First-principles data

[r²SCAN with HSE06 band edges] rutile TiO2 (space group P42/mnm), Cu on Ti's site (remark: such peaks were too low in GaN; this method missed its lab check on levels): emission peak if radiative (electron capture at charge -1) = 1.35 eV
[r²SCAN+rVV10] trisilylamine adsorbed on θ-TaN(0001), with a full layer of NH in the places of the next N, coverage 1.12 per nm², intact (remark: an idealized termination): net Bader charge on the adsorbate = 0.00 e, work function change on adsorption = 0.14 eV
[r2SCAN] amorphous-phase InGaZnO4, Zn atom (bonded to 5 O at 1.97 to 2.29 Å), non-defective cell, melt-quench realization 3 (remark: such values missed their lab check; a learned potential made the glass): quadrupole coupling C_Q of ⁶⁷Zn = -14.5 MHz, field-gradient asymmetry η = 0.57
[ωB97M-V//ωB97X-D3(BJ)] gaseous Zr(MeCp)2, name: bis(methylcyclopentadienyl)zirconium: ground-state spin multiplicity = 3
[r²SCAN+rVV10] one Pb atom on free-standing pristine monolayer 1T-HfSe2, at the transition state for passing through: distance from the sheet's mid-plane = 1.11 Å, Bader charge of Pb = 0.23 e, Hirshfeld moment of Pb = 0.00 μB, net spin moment = 0 μB, shortest Pb-Se distance = 2.70 Å, shortest Pb-Hf distance = 2.83 Å
[r2SCAN] O vacancy with added H near the interface of La-doped HfO2/SiO2 on Si(001), 0.2 Å into the amorphous HfO2 from interface 2, the first interface of SiO2 with HfO2 (remark: one site in one model; includes a wider rearrangement of the stack; a lower structure may be missing; the passivant doesn't stay bonded at the defect; its depth differs with its charge; not checked against measurements): binding energy (positive if bound) relative to a free H atom (Fermi level at the VBM of Si) = 2.16 eV
[scalar-relativistic ωB97M-V] isolated neutral B–Cu atom pair, head-on impact, CM-frame energies, lowest electronic state obtained (remark: not checked against measurements): distance of closest approach (at 1 eV) = 1.386 Å, distance of closest approach (at 3 eV) = 1.298 Å, distance of closest approach (at 10 eV) = 1.121 Å, distance of closest approach (at 30 eV) = 0.909 Å, distance of closest approach (at 100 eV) = 0.688 Å, distance of closest approach (at 300 eV) = 0.508 Å
[transition-state theory on optB88-vdW//r²SCAN+rVV10] clean molybdenum (110) surface, tricarbonyl(cycloheptatriene)molybdenum adsorbed on a full inhibitor layer of aniline (bound by aniline → C6H6N* + ½ H2; 2.6 per nm²), less one molecule per cell,, lateral cell area: 1.54 nm² (remark: not checked against measurements; the adsorbed molecule has taken so much charge that it has all but reacted; with estimated vibrations): Arrhenius activation energy of molecular desorption (250 °C) = 4.64 eV, log10 of the rate constant of molecular desorption in s⁻¹ (150 °C) = -34.0, log10 of the rate constant of molecular desorption in s⁻¹ (250 °C) = -23.4, log10 of the rate constant of molecular desorption in s⁻¹ (350 °C) = -16.2
[r²SCAN+rVV10] OH-terminated SiO2(101) (α-cristobalite, single silanols, 4.9 OH nm⁻²), etch step (*O)SiF3 + PF3(g) → *OPF2 + SiF4(g) (PF3 breaking the last Si-O back bond; once the site has reacted with 2 HF), periodic slab with a lateral area of 1.63 nm²: change in the cell's outward dipole (after the step, with any gaseous product gone, from the surface before the step) = 0.06 e Å
[harmonic transition-state theory on RPBE//rev-vdW-DF2] reaction RhO(MeCp)* → Rh(MeCp)* + O* on Rh(111): log10 of the forward rate constant in s⁻¹ (200 °C) = 12.5, log10 of the forward rate constant in s⁻¹ (300 °C) = 12.6, log10 of the forward rate constant in s⁻¹ (400 °C) = 12.7, log10 of the backward rate constant in s⁻¹ (300 °C, per site at unit coverages) = 9.4
[r2SCAN] amorphous phase of In-Ga-Zn-O with 1:3:2 cation stoichiometry, Zn atom (bonded to 4 O at 1.94 to 2.04 Å), non-defective cell, melt-quench realization 5 (remark: such values missed their lab check; a learned potential made the glass): quadrupole coupling C_Q of ⁶⁷Zn = 31.6 MHz, field-gradient asymmetry η = 0.47
[rev-vdW-DF2] hydrogen adatom on the (10-15) face of ruthenium with a pre-existing C5H5 adlayer of 2.4 rings per nm², simulation cell of 1.69 nm² in the surface plane (remark: the search may have missed a lower arrangement of the layer): shortest bond from adsorbate H to surface Ru = 1.81 Å
[r2SCAN] wurtzite Al0.75Sc0.25N doped with 2.08% In on the cation sites, 0 GPa, Al35Sc12InN48 quasirandom supercell, single configuration (remark: the same calculation in r2SCAN+rVV10 missed its lab check): electromechanical coupling kt² = 13.9 %
[rev-vdW-DF2] surface reaction Al(N(CH3)2)2Br(ads) → Al(N(CH3)2)2(ads) + Br(ads) on aluminum-terminated γ-TiAl(110): Al-Br distance in the transition state (breaking bond) = 3.17 Å, magnitude of the transition state's imaginary frequency (rigid slab) = 43 cm-1, net Bader charge on the adsorbate in the transition state = -1.45 e, zero-point correction to the forward barrier = -0.03 eV
[r²SCAN on HSE06 geometries] HfSiO4 (space group I41/amd), vacancy of O next to a vacancy of O, charge +1, spin 1/2, about C2v symmetry, nucleus: Hf with 6 O at 2.09 to 2.21 Å, 2.93 Å from the atom with the most spin (remark: hardly checked against measurements for such a metal; the orbital term is left out, and may be large; the isotropic part lacks core polarization): isotropic ¹⁷⁷Hf hyperfine coupling a = -37.9 MHz, axial ¹⁷⁷Hf hyperfine coupling b (A∥ = a + 2b) = 2.83 MHz
[LDA] P42/nmc tetragonal ZrO2 containing 6.25% aluminum and 3.12% tungsten on the metal sites, 0 GPa, Zr29Al2WO64 quasirandom supercell, single configuration (remark: the same calculation in r2SCAN+rVV10 missed its lab check; the tetragonal cell is distorted, and is tetragonal only on average): mean static permittivity (at fixed strain) = 39.1, lowest principal static permittivity (at fixed strain) = 20.1, middle principal static permittivity (at fixed strain) = 44.6, highest principal static permittivity (at fixed strain) = 52.6